DFT results

When cubic MnNiIrAl in #216 is calculated with r2SCAN meta-GGA, the net moment is 1.25 μB per atom.
When trigonal Na2La2Fe2Cl3 in #164 is calculated with r2SCAN meta-GGA, the net moment is 0.00 μB per atom.
When cubic LiCeMg4 in #216 is calculated with DFT (PBE), the net moment is 0.00 μB per atom.
When monoclinic GdPdPt3 in #5 is calculated with r2SCAN meta-GGA, the net moment is 0.47 μB per atom.
When rhombohedral Tb2Rh3Cu in #166 is calculated with r2SCAN meta-GGA (remark: 4f moments left out), the net moment is 0.00 μB per atom.
We ran r2SCAN meta-GGA on CsTa(PO4)2 in C2/m and found that its net moment is 0.00 μB per atom.
When Y2Pt3Si in P21 is calculated with r2SCAN meta-GGA, the net moment is 0.00 μB per atom.
We ran DFT (PBE) on MoSi2 in C222 and found that its net moment is 0.00 μB per atom.
When rhombohedral Sm2Rh15 in #166 is calculated with DFT (PBE) (remark: 4f moments left out), the net moment is 0.00 μB per atom.
When monoclinic CsOH·3H2O in #8 is calculated with r²SCAN+rVV10, the net moment is 0.00 μB per atom.
When rhombohedral Cu4Zn3 in #166 is calculated with r2SCAN meta-GGA, the net moment is 0.00 μB per atom.
When Li2Th3P4 in R-3m is calculated with r²SCAN+rVV10, the net moment is 0.00 μB per atom.
When CsLuCdTe3 in Cmcm is calculated with DFT (PBE), the net moment is 0.00 μB per atom.
We ran r²SCAN+rVV10 on hexagonal ThOsBr in #194 and found that its net moment is 0.19 μB per atom.
When hexagonal NiNb3Se6 in #182 is calculated with DFT (PBE), the net moment is 0.00 μB per atom.
We ran r2SCAN meta-GGA on hexagonal Cu5Al in #189 and found that its net moment is 0.00 μB per atom.
We ran r²SCAN+U on MgCr2TiO6 in R3 and found that its net moment is 0.60 μB per atom.
We ran r²SCAN+D4 on orthorhombic LuOBr (lutetium oxybromide) in #59 and found that its net moment is 0.00 μB per atom.
When Ce2FeRu3 in R-3m is calculated with r2SCAN meta-GGA, the net moment is 0.00 μB per atom.
We ran r2SCAN meta-GGA on hexagonal ordered Zr0.5Ti0.5 in #191 and found that its net moment is 0.00 μB per atom.
When monoclinic CaF2·5H2O in #5 is calculated with r²SCAN+D3, the net moment is 0.00 μB per atom.
We ran r2SCAN meta-GGA on YbNi2P2 in I4/mmm and found that its net moment is 0.00 μB per atom.
When orthorhombic CsSb (cesium monoantimonide) in #19 is calculated with r²SCAN+D3, the net moment is 0.00 μB per atom.
When monoclinic Sb3O4Cl in #13 is calculated with r2SCAN meta-GGA, the net moment is 0.00 μB per atom.